First-principles data

Calculations on Li3Pb2USe6 [C2/m] with r²SCAN+rVV10 yield a magnetic moment of 0.00 μB/atom.

With r²SCAN, we obtain for GaMg5Sc6 [Cmmm] a magnetic moment of 0.08 μB/atom.

Calculations on Ni(NH3)4(SCN)2 [C2/m] with r²SCAN+rVV10 yield a magnetic moment of 0.09 μB/atom.

Calculations on Rb4Ce3BiTe8 [R-3m] with r²SCAN+rVV10 yield a magnetic moment of 0.19 μB/atom.

With r²SCAN, we obtain for NiRh3Ga2 [P4/mmm] a magnetic moment of 0.31 μB/atom.

Calculations on CeNa2RbCl6 [R3] with r²SCAN+U yield a magnetic moment of 0.10 μB/atom.

With r²SCAN+rVV10, we obtain for BaRh2F12 [P-1] a magnetic moment of 0.00 μB/atom.

Calculations on PuNaK2Br6 [P21/c] with r²SCAN+rVV10 yield a magnetic moment of 0.50 μB/atom.

With r²SCAN, we obtain for Rh5V3 [Cmmm] a magnetic moment of 0.00 μB/atom.

Calculations on SrLa2Zn3 [P4/mmm] with r²SCAN yield a magnetic moment of 0.00 μB/atom.

Calculations on Co3Ca2O8 [P-1] with r²SCAN+U yield a magnetic moment of 0.08 μB/atom.

With r²SCAN, we obtain for Ga3Cr2Nb4C3 [C2/c] a magnetic moment of 0.00 μB/atom.

With r²SCAN, we obtain for KReF5 [C2/c] a magnetic moment of 0.00 μB/atom.

With r²SCAN, we obtain for Al2Au8Cr [C2/m] a magnetic moment of 0.39 μB/atom.

With r²SCAN, we obtain for ScLa2 [P-62m] a magnetic moment of 0.00 μB/atom.

Calculations on Ti2Mg [Cmcm] with r²SCAN yield a magnetic moment of 0.00 μB/atom.